Calculated properties

With a mean-field microkinetic model on rev-vdW-DF2 (worse than guessing on published processes), we obtain for thermal ALD of RuSi on Ru/Si-terminated CsCl-type RuSi(110) from Ru(EtCp)2, then SiH2I2 (doses: 10 Pa for 2 s then 100 Pa for 10 s, with 5 s purges) (remark: this model missed its lab check; growth from the precursor alone may be false; the model has no sink for the precursor's carbon, so any that stays limits growth; some by-products' volatility is assumed; no growth of RuSi, with solid C favoured; that may be false, as this functional puts deposition too far uphill) a net Ru atom uptake per ALD cycle at 300 °C of 0.00 atoms/nm², a net Si atom uptake per ALD cycle at 300 °C of 0.00 atoms/nm² and a net Si atom uptake per ALD cycle at 400 °C of 0.00 atoms/nm².

Calculations on thermal ALD of Ru on Ru(0001) from RuH2(PF3)4, then HCHO (doses: 10 Pa for 2 s then 100 Pa for 10 s, with 5 s purges) with a mean-field microkinetic model on optB88-vdW//rev-vdW-DF2 (worse than guessing on published processes) (remark: this model missed its lab check; no growth of Ru, with solid C favoured; that may be false, as this functional puts deposition too far uphill) yield a net Ru atom uptake per ALD cycle at 200 °C of 0.00 atoms/nm².